Task: estimate the r2SCAN meta-GGA result for CuMg2IrO6 [P1].
Answer: mean electron mass 3.50 m_e

Task: estimate the r2SCAN meta-GGA result for Cs2TlCd2F7 [I4/mmm].
Answer: mean electron mass 0.61 m_e

Task: estimate the r2SCAN+U+rVV10 result for RbScVCl6 [P-31c].
Answer: mean electron mass 28.00 m_e

Task: estimate the r2SCAN+U+rVV10 result for MnC5O5I [Cmcm].
Answer: mean electron mass 2.60 m_e

Q: What does r2SCAN+rVV10 give for CsTlGa$_{2}$Cl$_{8}$ [R-3, #148]?
A: The mean electron mass is 0.61 m_e.

Q: What does r2SCAN+rVV10 give for CaN$_{2}$Cl$_{2}$ [C2/m, #12]?
A: The mean electron mass is 2.00 m_e.

Q: What does r2SCAN+U give for LuCrO2 [P2/c]?
A: The mean electron mass is 0.41 m_e.

Q: What does r2SCAN meta-GGA give for CaPH [P2$_{1}$/m, #11]?
A: The mean electron mass is 0.42 m_e.

Task: estimate the r2SCAN+rVV10 result for C$_{15}$H$_{16}$N$_{2}$O$_{6}$ [P2$_{1}$, #4].
Answer: mean electron mass 19.00 m_e

Task: estimate the r2SCAN meta-GGA result for Li$_{3}$PdNp$_{2}$S$_{6}$ [C2/m, #12].
Answer: mean electron mass 8.60 m_e

Q: What does r2SCAN meta-GGA give for Cs$_{3}$Rb$_{3}$Zn$_{2}$O$_{5}$ [Cm, #8]?
A: The mean electron mass is 0.42 m_e.

Q: What does r2SCAN+rVV10 give for VSe3 [P21/m]?
A: The mean electron mass is 0.83 m_e.